monoclinic Br6K2PuRb [P2_1/c, monoclinic]; r²SCAN+rVV10 shifted to the HSE06 gap; threshold energy for direct absorption of 1 per micrometer: 5.45 eV; computed optical absorption onset relative to E_g: 1.84 eV; threshold energy for direct absorption of 10 per micrometer: 6.14 eV; α_direct at λ = 589 nm: 0.00 per μm; ideal solar cell efficiency for a 0.5 μm thick absorber with direct absorption only: 0.1 %
tetragonal InNp2Pt2 [P4/mbm, tetragonal]; r2SCAN; density of states at the Fermi energy including spin-orbit interaction: 0.78 per eV per atom